Calculated properties

compound; symmetry; method; result
CsLiSrCl4; P21/m; HSE06; "calculated direct gap E_g^dir 6.50 eV; calculated E_gap with SO coupling 6.49 eV"
HgCl2·H2O; #36; r2SCAN+rVV10; "calculated direct gap E_g^dir 2.40 eV; calculated E_gap with SO coupling 2.23 eV"
B2 Cr1 O6 Sn1; #2; HSE06; "calculated direct gap E_g^dir 2.88 eV; calculated E_gap with SO coupling 2.83 eV"
BiCuO2; R-3m; r2SCAN; "calculated direct gap E_g^dir 1.54 eV; calculated E_gap with SO coupling 0.37 eV"
Cu1 F6 Pd1 Zn1; #163; HSE06; calculated direct gap E_g^dir 3.73 eV
RbTlPuF6; P-31c; HSE06; calculated direct gap E_g^dir 3.90 eV
ordered Sr1.5Ca0.5PuN3; #12; HSE06; calculated direct gap E_g^dir 1.56 eV
Cr2 Gd1 Na1 O8; #119; r2SCAN; calculated direct gap E_g^dir 2.45 eV
Mn(HSO4)2·H2O; #14; HSE06; calculated direct gap E_g^dir 6.32 eV
I4 K1 Mn1 Rb1; #11; r2SCAN+U+rVV10; "calculated direct gap E_g^dir 3.85 eV; calculated E_gap with SO coupling 3.63 eV"
CsLaCo2Br8; R-3; HSE06; calculated direct gap E_g^dir 3.74 eV
Li3Y3HfS8; R-3m; HSE06; "calculated direct gap E_g^dir 2.62 eV; calculated E_gap with SO coupling 2.59 eV; calculated spin-orbit-corrected direct band-gap energy 2.59 eV"
Ca2 O6 W1 Y1; #12; HSE06; calculated direct gap E_g^dir 1.56 eV
Na1 Sb2; #12; HSE06; "calculated direct gap E_g^dir 0.68 eV; calculated E_gap with SO coupling 0.27 eV; calculated spin-orbit-corrected direct band-gap energy 0.63 eV"
calcium zirconium trioxide; #167; HSE06; "calculated direct gap E_g^dir 5.51 eV; calculated E_gap with SO coupling 5.50 eV"
Br6 Cd1 Zr1; #163; HSE06; "calculated direct gap E_g^dir 3.62 eV; calculated E_gap with SO coupling 3.48 eV; calculated spin-orbit-corrected direct band-gap energy 3.48 eV"
Li1 Mn2 O6 Sb1; #146; HSE06; "calculated direct gap E_g^dir 2.04 eV; calculated E_gap with SO coupling 1.89 eV"
Bi1 Ni4 O8; #148; HSE06; calculated direct gap E_g^dir 0.70 eV
Rb2RuCl5F; I4mm; r2SCAN+rVV10; calculated direct gap E_g^dir 0.62 eV
Br6 Cs1 K1 Mo1; #149; r2SCAN+U+rVV10; calculated direct gap E_g^dir 1.18 eV
Ba3 In2 O4 S2; #139; HSE06; "calculated direct gap E_g^dir 1.29 eV; calculated E_gap with SO coupling 1.23 eV"
ordered Hf0.5Zr0.5IrSb; #6; HSE06; "calculated direct gap E_g^dir 2.03 eV; calculated E_gap with SO coupling 1.87 eV; calculated spin-orbit-corrected direct band-gap energy 1.87 eV"
Cu2Mn3V(PO4)6; P1; HSE06; calculated direct gap E_g^dir 2.41 eV
As1 Ni1 O5 Zn1; #62; r2SCAN+U; calculated direct gap E_g^dir 0.63 eV